1. Fe2O3 (R-3c), fluorine incorporated on the oxygen sublattice, 4.17% F substitution: DFT-PBEsol (remark: doubtful: the cells may be in different spin or electronic states, so their differences needn't come from the stated change) net magnetic moment of the simulation cell (spin only) 15 μ_B
2. Sr3Zn2Sn2 (Immm), neutral strontium monovacancy (12-fold site), relative to the pure elements, supercell of 35 atoms: r2SCAN+SOC energy of formation 3.2 eV
3. Ga2TeSe4 (C2/m): rVV10 ΔH_f -0.4 eV atom⁻¹
4. Ni8N (Fm-3m), Pd substituting for Ni (13-fold site), 1 in 32: DFT-PBEsol substitution energy E_sub 0.5 eV
5. Ta3Mo (Fm-3m): PBEsol+DMFT largest local d moment surviving at long times in the paramagnet 0.086 μ_B, highest instantaneous on-site magnetic moment of the d electrons 1.747 μ_B, mass enhancement m*/m 1.024
6. HfZr2TiS8, neutral S vacancy (site 1 of 8) in a sheet, 36-atom cell, from the pure elements: vdW-DF2 (remark: doubtful: it includes the strain energy of another functional's geometry) energy of formation 2.8 eV
7. Nb3Ga2C (P4_132), (001) surface plane, 7.0 Å slab: hybrid DFT (HSE06) (remark: doubtful: it includes the strain energy of another functional's geometry) surface energy σ 2.7 J/m^2
8. Sc5As3Se3 (Pmm2): PET-OMat-S (machine-learned potential) Debye temperature (elastic) 129.1 K
9. CaMgPd2Ga2 (P-3m1), copper incorporated on the palladium sublattice, 1 of 12 replaced: r2SCAN+SOC DOS near E_F (about ±0.4 eV) 0.399 states/eV per atom
10. Ga7P3As4 (Imm2), Sn substituting for Ga (site 4 of 7), 1 in 14: DFT (LDA) (remark: doubtful: it includes the strain energy of another functional's geometry) substitution energy E_sub 1.6 eV
11. Cs2Sr2AsSb (P4mm), neutral cesium monovacancy (9-fold site), cell size N_atoms = 24: HISS net magnetic moment of the simulation cell (spin only) 1 μ_B, max. atomic spin moment m_s 0.365 μ_B
12. Mg3Hg2ZnTe6 (P3m1), neutral Mg-on-Hg antisite (site 1 of 2), 36-atom cell: DFT (LDA) theoretical width of the largest electronic gap close to E_F 0.332 eV, theoretical energy separation between the highest filled and lowest empty states 0.332 eV